gas-phase ligand exchange Rh(acac)(cod) + AlH(CH3)2 → RhH(cod) + Al(acac)(CH3)2, acac: acetylacetonate, cod: 1,5-cyclooctadiene | ωB97X-D3(BJ) | length of the newly formed Rh–H bond in the first product: 1.59 Å | BO_Mayer(Rh–H) of the new bond in product 1: 0.89 | q_Rh (Hirshfeld, product 1): 0.26 e | Al-O distance (new bond, second product): 1.85 Å | Al-O Mayer BO (bond formed, product 2): 1.34 | Hirshfeld charge of the aluminum atom in the second product: 0.50 e